Q: What does r2SCAN give for triclinic V<sub>2</sub>Ti<sub>2</sub>O<sub>7</sub> (P-1) (remark: doubtful)?
A: The conduction-band effective mass is 2.69 m_0.

Task: estimate the PBEsol result for the (11-20) surface of Pb2SnS2Te (P-3m1) (6.4 Å film).
Answer: work function Φ 4.06 eV

Q: What does HSEsol give for tetragonal CeNi<sub>2</sub>P<sub>2</sub> (I4/mmm) (remark: doubtful: the average over energy may be far from the value at the Fermi level itself, and can even change the other way)?
A: The density of states N(E) averaged over approximately E<sub>F</sub> ± 0.4 eV is 0.502 states/eV per atom.

Q: What does r2SCAN give for the Zn<sub>Pt</sub> defect in trigonal Mg<sub>6</sub>Rh<sub>2</sub>Pt (P-3m1) (1-in-4 replacement)?
A: The density of states N(E) averaged over approximately E<sub>F</sub> ± 0.4 eV is 0.361 states/eV per atom.

Task: estimate the optB88-vdW result for the (11-20) face of hexagonal HfZr<sub>2</sub>TiN<sub>4</sub> (P-6m2) (film thickness 7.7 Å).
Answer: work function Φ 3.95 eV

Q: What does PBEsol give for triclinic Pb<sub>6</sub>TeSe<sub>3</sub>Br<sub>4</sub> (P1)?
A: The cell volume per atom is 34.2 Å³/atom.

Q: What does r2SCAN give for the Ir<sub>Al</sub> defect in NiAs-type AlP (P6<sub>3</sub>/mmc) (x_Ir = 6.25%)?
A: The a-axis length is 3.605 Å, the c-axis length is 5.643 Å, the mean dopant–neighbour distance over the 6 closest atoms is 2.474 Å and the change in average atomic volume is -0.647 %.

Q: What does PBEsol+DMFT give for a vanadium substitutional on niobium in A15 Nb<sub>3</sub>Au (x_V = 8.33%)?
A: The largest persistent d-electron local moment in the paramagnet is 1.137 Bohr magnetons and the maximum instantaneous local moment of a d shell is 2.166 Bohr magnetons.

Task: estimate the optB86b-vdW result for Y5Si3 (P63/mcm).
Answer: density of states N(E) averaged over approximately E<sub>F</sub> ± 0.4 eV 0.671 states/eV per atom

Task: estimate the r2SCAN result for a neutral Se vacancy in In4HgSeTe2 (P2/m) (32-atom cell).
Answer: mean radial displacement of the defect's first coordination shell (positive outward) -0.007 Å and maximum change in position of a host atom 0.146 Å

Task: estimate the HSE06 result for a neutral Ca vacancy (3-fold site) in Ca3Ir2B (C2/c) (24-atom cell).
Answer: density of states N(E) averaged over approximately E<sub>F</sub> ± 0.4 eV 0.329 states/eV per atom

Task: estimate the HISS result for the v<sub>Mo</sub><sup>×</sup> defect in tetragonal Mo<sub>2</sub>Si (I4/mcm) (supercell of 24 atoms).
Answer: density of states N(E) averaged over approximately E<sub>F</sub> ± 0.4 eV 0.439 states/eV per atom

Task: estimate the HSE06 result for the (11-20) surface of Sr3SSe2 (P-3m1) (4.3 Å film).
Answer: γ<sub>surf</sub> 0.65 J/m2

Q: What does r2SCAN give for the I<sub>Te</sub> defect in monoclinic Y<sub>4</sub>GeBi<sub>2</sub>Te (P2/m) (1-in-4 replacement)?
A: The a-axis length is 7.574 Å, the b is 4.364 Å, the c-axis length is 7.588 Å, the mean dopant–neighbour distance over the 6 closest atoms is 3.198 Å and the change in average atomic volume is 0.224 %.

Q: What does HISS give for the (0001) surface of MgGa2 (P63/mmc) (6.8 Å film)?
A: The calculated energy gap is 0.00 eV.

Q: What does r2SCAN give for the Ni<sub>Ir</sub><sup>×</sup> defect in tetragonal ScIr<sub>2</sub>NiB (P4/mmm) (supercell of 30 atoms)?
A: The density of states N(E) averaged over approximately E<sub>F</sub> ± 0.4 eV is 0.306 states/eV per atom.